Calculated properties

| formula | case | functional | remark | result |
|---|---|---|---|---|
| amorphous indium gallium zinc oxide with an atomic ratio of In:Ga:Zn = 3:1:1 | O atom (bonded to 2 In and 1 Ga; 3.82 Å from the defect) at an O vacancy holding one H (charge -1; as H on metal; the missing O was bonded to 2 In and 1 Zn; nearest metals In at 1.6 Å, In at 2.1 Å, In at 2.2 Å, Zn at 2.6 Å and Zn at 3.1 Å) | LAK on r2SCAN geometries | such values missed their lab check; a learned potential made the glass; it may ionize in a larger cell; metals trap two of the electrons, and in HSE06 such forms are almost never as stable as charge +1 | ¹⁷O quadrupole coupling C_Q (eQV_zz/h) 4.92 MHz |
| amorphous InGaZnO4 | O atom (bonded to 1 Ga and 3 Zn at 1.87 to 2.03 Å), defect-free, quenched sample 8 | LAK on r2SCAN geometries | such values missed their lab check; a learned potential made the glass | ¹⁷O quadrupole coupling C_Q (eQV_zz/h) -2.47 MHz |
| amorphous In-Ga-Zn oxide (In:Ga:Zn = 4:2:3) | O atom (bonded to 2 Ga and 1 Zn at 1.81 to 1.95 Å), defect-free, quenched sample 1 | LAK on r2SCAN geometries | such values missed their lab check; a learned potential made the glass | ¹⁷O quadrupole coupling C_Q (eQV_zz/h) 3.96 MHz |
| amorphous indium gallium zinc oxide with an atomic ratio of In:Ga:Zn = 1:1:2 | O atom (bonded to 1 In and 3 Zn at 1.84 to 2.21 Å), quenched structure 1, no defects | DFT-r2SCAN | such values missed their lab check; a learned potential made the glass | ¹⁷O quadrupole coupling C_Q (eQV_zz/h) 2.63 MHz; quadrupolar asymmetry parameter ηQ 0.82 |
| amorphous indium gallium zinc oxide with an atomic ratio of In:Ga:Zn = 1:3:2 | O atom (bonded to 2 Ga and 1 Zn; 3.79 Å from the defect) at interstitial H (charge +1; as a hydroxyl; nearest metals Ga at 2.4 Å, Zn at 2.5 Å, Zn at 2.8 Å, Zn at 2.9 Å and Zn at 2.9 Å) | LAK on r2SCAN geometries | such values missed their lab check; a learned potential made the glass | ¹⁷O quadrupole coupling C_Q (eQV_zz/h) 5.14 MHz |
| amorphous In-Ga-Zn oxide (In:Ga:Zn = 5:1:6) | O atom (bonded to 1 In and 3 Zn; 3.37 Å from the defect) at interstitial H (charge -1; as a hydroxyl; nearest metals In at 2.6 Å, In at 2.7 Å, In at 2.7 Å, Zn at 2.8 Å and Ga at 2.9 Å) | DFT-r2SCAN | such values missed their lab check; a learned potential made the glass; metals trap two of the electrons, and in HSE06 such forms are almost never as stable as charge +1; includes a lasting rearrangement of the glass | ¹⁷O quadrupole coupling C_Q (eQV_zz/h) -1.49 MHz; quadrupolar asymmetry parameter ηQ 0.69 |
| amorphous indium gallium zinc oxide with an atomic ratio of In:Ga:Zn = 2:1:1 | O atom (bonded to 1 In, 1 Ga and 2 Zn at 1.92 to 2.11 Å), quenched structure 1, no defects | LAK on r2SCAN geometries | such values missed their lab check; a learned potential made the glass | ¹⁷O quadrupole coupling C_Q (eQV_zz/h) 2.68 MHz |
| amorphous indium zinc oxide with an atomic In:Zn ratio of 1:5 | O atom (of a hydroxyl; neighbours Zn at 2.02 Å (which has 4 O), Zn at 2.04 Å (4 O), Zn at 2.20 Å (5 O); H at 0.972 Å; 0.97 Å from the defect) at interstitial H (charge +1; as a hydroxyl; nearest metals Zn at 2.4 Å, Zn at 2.4 Å, Zn at 2.6 Å, Zn at 2.7 Å and Zn at 2.7 Å) | DFT-r2SCAN | such values missed their lab check; a learned potential made the glass | ¹⁷O quadrupole coupling C_Q (eQV_zz/h) -6.36 MHz; quadrupolar asymmetry parameter ηQ 0.49 |
| amorphous indium zinc oxide with an atomic In:Zn ratio of 1:3 | O atom (bonded to 2 In and 2 Zn; 2.86 Å from the defect) at an O vacancy (charge 0; the missing O was bonded to 2 In and 1 Zn; nearest metals Zn at 1.6 Å, In at 1.9 Å, In at 2.3 Å, Zn at 2.7 Å and Zn at 3.1 Å) | DFT-r2SCAN | such values missed their lab check; a learned potential made the glass; it may ionize in a larger cell | ¹⁷O quadrupole coupling C_Q (eQV_zz/h) 1.15 MHz; quadrupolar asymmetry parameter ηQ 0.89 |
| amorphous indium gallium zinc oxide with an atomic ratio of In:Ga:Zn = 3:1:2 | O atom (bonded to 1 In, 2 Ga and 1 Zn; 3.18 Å from the defect) at an O vacancy holding one H (charge +1; as H on metal; the missing O was bonded to 2 In, 1 Ga and 1 Zn; nearest metals Zn at 1.8 Å, In at 2.0 Å, In at 2.1 Å, Ga at 2.8 Å and Ga at 3.5 Å) | HSE06 on r2SCAN geometries | such values missed their lab check; a learned potential made the glass; the sign means little, as η is near 1 | ¹⁷O quadrupole coupling C_Q (eQV_zz/h) 3.92 MHz |
| amorphous indium gallium oxide with an atomic In:Ga ratio of 1:2 | O atom (bonded to 1 In and 3 Ga; 3.11 Å from the defect) at an O vacancy holding one H (charge +1; as H on metal; the missing O was bonded to 1 In and 2 Ga; nearest metals Ga at 1.9 Å, Ga at 2.0 Å, In at 2.3 Å, In at 3.3 Å and Ga at 3.5 Å) | LAK on r2SCAN geometries | such values missed their lab check; a learned potential made the glass | ¹⁷O quadrupole coupling C_Q (eQV_zz/h) 1.83 MHz |
| amorphous In-Ga-Zn oxide (In:Ga:Zn = 1:2:1) | O atom (bonded to 1 In and 3 Ga at 1.86 to 2.25 Å), defect-free, quenched sample 3 | LAK on r2SCAN geometries | such values missed their lab check; a learned potential made the glass | ¹⁷O quadrupole coupling C_Q (eQV_zz/h) 4.28 MHz |
| amorphous indium gallium zinc oxide with an atomic ratio of In:Ga:Zn = 2:1:3 | O atom (bonded to 2 In and 1 Zn; to 3 In and 1 Zn without the defect; 3.04 Å from the defect) at an O vacancy holding one H (charge +1; as H on metal; the missing O was bonded to 1 In and 2 Zn; nearest metals Zn at 2.0 Å, Zn at 2.2 Å, In at 2.5 Å, Zn at 3.0 Å and In at 3.1 Å) | HSE06 on r2SCAN geometries | such values missed their lab check; a learned potential made the glass | ¹⁷O quadrupole coupling C_Q (eQV_zz/h) 5.80 MHz |
| amorphous indium gallium oxide with an atomic In:Ga ratio of 3:1 | O atom (bonded to 3 In and 1 Ga at 1.89 to 2.45 Å), quenched structure 4, no defects | HSE06 on r2SCAN geometries | such values missed their lab check; a learned potential made the glass | ¹⁷O quadrupole coupling C_Q (eQV_zz/h) 3.88 MHz |
| amorphous indium gallium zinc oxide with an atomic ratio of In:Ga:Zn = 2:2:1 | O atom (bonded to 1 In and 2 Ga; 3.32 Å from the defect) at interstitial H (charge +1; as a hydroxyl; nearest metals In at 2.4 Å, In at 2.6 Å, Ga at 2.7 Å, In at 3.1 Å and In at 3.3 Å) | DFT-r2SCAN | such values missed their lab check; a learned potential made the glass; includes a lasting rearrangement of the glass | ¹⁷O quadrupole coupling C_Q (eQV_zz/h) 3.90 MHz; quadrupolar asymmetry parameter ηQ 0.86 |
| amorphous In-Zn oxide (In:Zn = 1:1) | O atom (bonded to 3 In and 1 Zn at 1.98 to 2.33 Å), defect-free, quenched sample 3 | LAK on r2SCAN geometries | such values missed their lab check; a learned potential made the glass | ¹⁷O quadrupole coupling C_Q (eQV_zz/h) 2.90 MHz |
| amorphous indium gallium zinc oxide with an atomic ratio of In:Ga:Zn = 10:1:1 | O atom (neighbours Ga at 1.88 Å (which has 3 O), In at 2.10 Å (5 O), In at 2.14 Å (5 O); 2.59 Å from the defect) at an O vacancy holding one H (charge -1; as H on metal; the missing O was bonded to 3 In; nearest metals Ga at 1.6 Å, In at 2.1 Å, In at 2.1 Å, In at 2.2 Å and In at 3.9 Å) | HSE06 on r2SCAN geometries | such values missed their lab check; a learned potential made the glass; it may ionize in a larger cell; metals trap two of the electrons, and in HSE06 such forms are almost never as stable as charge +1 | ¹⁷O quadrupole coupling C_Q (eQV_zz/h) 4.89 MHz; quadrupolar asymmetry parameter ηQ 0.80 |
| amorphous indium gallium zinc oxide with an atomic ratio of In:Ga:Zn = 4:1:1 | O atom (bonded to 1 In, 1 Ga and 2 Zn at 1.89 to 2.24 Å), quenched structure 4, no defects | r2SCAN with semicore states | such values missed their lab check; a learned potential made the glass; the sign means little, as η is near 1 | ¹⁷O quadrupole coupling C_Q (eQV_zz/h) -2.02 MHz |
| amorphous gallium zinc oxide with an atomic Ga:Zn ratio of 1:2 | O atom (bonded to 1 Ga and 3 Zn; 2.82 Å from the defect) at an O vacancy (charge 0; the missing O was bonded to 1 Ga and 2 Zn; nearest metals Zn at 1.4 Å, Ga at 1.5 Å, Zn at 2.2 Å, Ga at 3.2 Å and Ga at 3.5 Å) | HSE06 on r2SCAN geometries | such values missed their lab check; a learned potential made the glass | ¹⁷O quadrupole coupling C_Q (eQV_zz/h) -2.23 MHz |
| amorphous gallium zinc oxide with an atomic Ga:Zn ratio of 5:1 | O atom (bonded to 3 Ga; 3.05 Å from the defect) (the lower in coupling of 2 such) at an O vacancy holding one H (charge +1; as H on metal; the missing O was bonded to 2 Ga and 2 Zn; nearest metals Ga at 1.9 Å, Zn at 2.0 Å, Zn at 2.3 Å, Ga at 2.4 Å and Ga at 3.2 Å) | LAK on r2SCAN geometries | such values missed their lab check; a learned potential made the glass; the sign means little, as η is near 1 | ¹⁷O quadrupole coupling C_Q (eQV_zz/h) -5.12 MHz |
| amorphous indium gallium zinc oxide with an atomic ratio of In:Ga:Zn = 1:3:6 | O atom (bonded to 1 Ga and 3 Zn at 1.87 to 2.08 Å), quenched structure 2, no defects | DFT-r2SCAN | such values missed their lab check; a learned potential made the glass | ¹⁷O quadrupole coupling C_Q (eQV_zz/h) 2.06 MHz; quadrupolar asymmetry parameter ηQ 0.45 |
| amorphous indium gallium oxide with an atomic In:Ga ratio of 1:1 | O atom (bonded to 2 In and 1 Ga; to 1 In and 2 Ga without the defect; 2.51 Å from the defect) at an O vacancy holding one H (charge +1; as H on metal; the missing O was bonded to 2 In and 2 Ga; nearest metals In at 2.2 Å, Ga at 2.4 Å, Ga at 2.4 Å, In at 2.8 Å and Ga at 3.4 Å) | HSE06 on r2SCAN geometries | such values missed their lab check; a learned potential made the glass | ¹⁷O quadrupole coupling C_Q (eQV_zz/h) 4.57 MHz |
| amorphous indium gallium zinc oxide with an atomic ratio of In:Ga:Zn = 1:1:4 | O atom (bonded to 1 In and 2 Zn; to 1 In and 3 Zn without the defect; 2.44 Å from the defect) at an O vacancy (charge 0; the missing O was bonded to 1 Ga and 3 Zn; nearest metals Zn at 1.5 Å, Ga at 1.6 Å, Zn at 2.2 Å, Zn at 2.6 Å and Zn at 2.8 Å) | HSE06 on r2SCAN geometries | such values missed their lab check; a learned potential made the glass; includes a lasting rearrangement of the glass; the sign means little, as η is near 1 | ¹⁷O quadrupole coupling C_Q (eQV_zz/h) 4.81 MHz |
| amorphous gallium zinc oxide with an atomic Ga:Zn ratio of 1:1 | O atom (bonded to 2 Ga and 1 Zn; 3.44 Å from the defect) at interstitial H (charge -1; as H on metal; nearest metals Zn at 1.6 Å, Ga at 2.2 Å, Ga at 2.4 Å, Ga at 2.9 Å and Ga at 3.0 Å) | LAK on r2SCAN geometries | such values missed their lab check; a learned potential made the glass; usually not the lowest form at this charge | ¹⁷O quadrupole coupling C_Q (eQV_zz/h) 4.54 MHz |
| amorphous indium gallium zinc oxide with an atomic ratio of In:Ga:Zn = 5:1:3 | O atom (bonded to 3 In and 1 Zn at 2.08 to 2.23 Å), quenched structure 1, no defects | HSE06 on r2SCAN geometries | such values missed their lab check; a learned potential made the glass | ¹⁷O quadrupole coupling C_Q (eQV_zz/h) -3.83 MHz |